formula  space group  system  theory  remark  result  experiment
TaNbO$_5$  P2$_1$/m, No. 11  (010) slab, 7.7 Å film  PBEsol  -  ionization potential (IP) 6.5 eV  -
zinc-blende AlAs  F-43m  (110) surface, 4.0 Å film  HSE06@PBE  -  calculated band-gap energy 2.7 eV  bulk AlAs (zincblende, F-43m): band gap = 2.15 eV (300 K, indirect)
Sr2OS  R-3m  (11-20) surface, 3.9 Å film  PBE0@PBE  -  ionization potential (IP) 5.3 eV  -
LaYO$_3$  P3m1, No. 156  (11$\bar{2}$0) slab, 5.7 Å film  BLYP  doubtful: it includes the strain energy of another functional's geometry  surface energy 1.0 J/m^2  -
WGeSi  I4mm, No. 107  (100) slab, 6.6 Å film  WC  -  density of states N(E) averaged over approximately E$_F$ ± 0.2 eV 0.760 states/eV per atom  -
GaAl$_2$Sb$_3$  Imm2, No. 44  (010) slab, 6.5 Å film  HSE06  -  electron affinity χ 4.8 eV  -
Al$_2$B$_3$As$_4$P  Cm, No. 8  -  PBEsol  doubtful: the gap is so narrow that the bands may be inverted  hole effective mass m$_h$* harmonically averaged over directions 0.272 m0  -
Sn$_3$Si$_5$Ge$_8$  P1, No. 1  neutral Sn vacancy (site 2 of 3), 32-atom cell  HSEsol  doubtful: the step to a band edge, which was taken from another method's bands, may not hold here  calculated E$_{gap}$ (HOMO-LUMO) 0.000 eV  -
RuCuAl$_4$  I422, No. 97  (100) slab, 12.0 Å film  PBE  -  density of states N(E) averaged over approximately E$_F$ ± 0.2 eV 0.515 states/eV per atom  -
Mg$_{10}$Al$_3$In  Cm, No. 8  -  PET-MAD-S 1.6 (machine-learned potential)  doubtful  formation energy referenced to the C2/m phases of Mg$_5$In$_2$ and Mg$_5$Al$_2$ 0.802 meV/atom  -
HfNiSi2  Pmn21  (100) surface, 7.7 Å film  optB88-vdW  doubtful: it includes the strain energy of another functional's geometry  surface energy 1.4 J/m^2  -
TaSe$_2$  P6$_3$/mmc, No. 194  -  PBE+D3(BJ)  -  DOS(E$_F$) 0.919 states/eV per atom  -
SiGe$_2$  P3m1, No. 156  neutral Ge vacancy (site 2 of 8), 36-atom cell, Ge-rich  PBEsol  doubtful  E$_f$ 3.1 eV  -
CaEu  P$\bar{6}$m2, No. 187  (11$\bar{2}$0) slab, 5.8 Å film  PBE  doubtful  density of states N(E) averaged over approximately E$_F$ ± 0.2 eV 1.427 states/eV per atom; spin polarisation near the Fermi level 32.33 %  -
NaAlGe  P4/nmm, No. 129  (100) slab, 6.2 Å film  PBEsol  -  electron work function 3.7 eV  -
L10 PdPt  -  neutral antisite Pt on the Pd sublattice, 32-atom cell  PBE  -  mean outward displacement of first-shell atoms from the defect site -0.001 Å; displacement d$_{max}$ of the most displaced host atom 0.015 Å  -